Simulation summary

Q: What does transition-state theory with Eckart tunneling on r2SCAN-D4//ωB97X-D3(BJ) give for the gas-phase protolysis RhCl3 + HCOOH → Rh(HCOO)Cl2 + HCl (remark: the same calculation in ωB97M-V missed its lab check on rates; a ground state's spin is unsure; needs a change of spin, so may be far slower; overstated, as the saddle lies below the reactants)?
A: The log10 of the rate constant in cm³ molecule⁻¹ s⁻¹ (100 °C, singlet path, high-pressure limit) is -11.2, the log10 of the rate constant in cm³ molecule⁻¹ s⁻¹ (200 °C, singlet path, high-pressure limit) is -11.9, the log10 of the rate constant in cm³ molecule⁻¹ s⁻¹ (300 °C, singlet path, high-pressure limit) is -12.3 and the log10 of the rate constant in cm³ molecule⁻¹ s⁻¹ (400 °C, singlet path, high-pressure limit) is -12.6.

Task: estimate the a collision-limit estimate on ωB97M-V//PBE0-D3(BJ) result for the gas-phase reaction [AgEt]2 → 2 AgEt (remark: not checked against measurements).
Answer: log10 of an upper bound on the high-pressure rate constant in s⁻¹ (200 °C) 9.0, log10 of an upper bound on the high-pressure rate constant in s⁻¹ (300 °C) 10.5 and log10 of an upper bound on the high-pressure rate constant in s⁻¹ (400 °C) 11.5

Task: estimate the LAK on r2SCAN geometries result for an H atom (of a hydroxyl; nearest O at 0.973 and 2.30 Å; its O has Ga at 1.88 Å (which has 4 O), Zn at 2.10 Å (5 O), Zn at 2.23 Å (5 O)) at interstitial H (charge +1; as a hydroxyl; nearest metals Ga at 2.4 Å, Zn at 2.5 Å, Zn at 2.7 Å, Zn at 2.8 Å and Ga at 2.9 Å) in amorphous InGaZnO4 (remark: such values missed their lab check, which had only other elements; a learned potential made the glass; includes a lasting rearrangement of the glass).
Answer: quadrupole coupling C_Q of ²H 0.274 MHz and field-gradient asymmetry η 0.05

Task: estimate the ωB97X-D3(BJ) result for gaseous AlCl2(OtBu) (name: (tert-butoxo)dichloroaluminium).
Answer: Hirshfeld charge on the Al atom 0.59 e, Hirshfeld charge on each Cl atom -0.20 e and Hirshfeld charge on the tert-butoxo ligand -0.19 e

Task: estimate the r2SCAN+rVV10 result for Pca2_1 ZrO2:(La,Ce) with 12.5% La and 6.25% Ce on the cation sublattice and 3.12% charge-compensating V_O on the O sublattice (no applied stress, one quasirandom Zr26La4Ce2O62 supercell, single-domain homogeneous reversal by way of the T phase (P4_2/nmc)) (remark: not checked against measurements; the polar phase is strongly distorted; the reversed state isn't stable).
Answer: barrier to reach the tetragonal phase 4.7 meV per formula unit

Task: estimate the RPBE-D3//r2SCAN+rVV10 result for Hf(NEt2)4 adsorbed on β-Si3N4(0001) with 6.0 NH2 and 6.0 NH per nm² (coverage 0.67 per nm², intact) (remark: not checked against measurements).
Answer: adsorption energy (negative if bound) -1.06 eV

Q: What does RPBE give for the Σ3 (110)/(114) ATGB with a [1-10] tilt axis in bcc-Ta (remark: not checked against measurements; may depend on the cell's size)?
A: The work of separation is 3.77 J/m².

Q: What does transition-state theory on r2SCAN+rVV10 give for the reaction [C2H5O]* + Ru(PhEt)(Et-chd) → [C2H5O]Ru(PhEt)* + Et-chd (Ru(PhEt)(Et-chd) = (1-ethyl-1,4-cyclohexadiene)(ethylbenzene)ruthenium) at a full inhibitor layer of ethanol (bound by EtOH → C2H5O* + ½ H2; 6.7 per nm²) on pristine TiN(100) (A = 1.78 nm², P = 10 Pa) (remark: not checked against measurements; from a constrained structure, not a true saddle; its electronic state is in doubt; the final products' energy is unknown; with estimated vibrations)?
A: The log10 of the net rate per site in s⁻¹, ignoring competing reactions (150 °C) is -64.5, the log10 of the net rate per site in s⁻¹, ignoring competing reactions (250 °C) is -52.4 and the log10 of the net rate per site in s⁻¹, ignoring competing reactions (350 °C) is -44.2.

Task: estimate the HSE06 hybrid DFT result for missing O atom near the interface of amorphous HfO2 with amorphous InGaZnO4 (site in the amorphous InGaZnO4 film, 6.3 Å off interface 1, bonds to 2 gallium and 1 indium) (remark: one site in one model).
Answer: net spin moment (charge state +2) 0.00 μB and shortest distance across the vacancy, Ga-Ga (charge state +2) 4.54 Å

Task: estimate the r2SCAN meta-GGA result for interstitial Al (Al_i) in diniobium nitride (P-31m) (remark: not checked against measurements; it pushes an atom of N off its site).
Answer: solution energy (against bulk Al) 4.96 eV

Task: estimate the r2SCAN meta-GGA result for Ga on N's site in wurtzite GaN (P63mc) (in its lowest form at each charge) (remark: not checked against measurements).
Answer: lowest principal value of the elastic dipole (positive if it expands the crystal) (charge 0) 19.1 eV, middle principal value of the elastic dipole (positive if it expands the crystal) (charge 0) 19.1 eV and highest principal value of the elastic dipole (positive if it expands the crystal) (charge 0) 29.2 eV

Task: estimate the r2SCAN+rVV10 + harmonic transition-state theory on rescaled rev-vdW-DF2 geometries and vibrations result for outward diffusion of H at the Al/Sc-terminated Al3Sc(111) surface (the most weakly bound atom of an adsorbed layer of 10.3 H atoms/nm² (9 per cell), with the others left on the surface, from its most stable site 2.15 to 4.3 Å deep to that up to 2.15 Å deep, no tunneling) (remark: not checked against measurements).
Answer: log10 of the rate constant in s⁻¹ (200 °C) 12.2, log10 of the rate constant in s⁻¹ (300 °C) 12.4 and log10 of the rate constant in s⁻¹ (400 °C) 12.5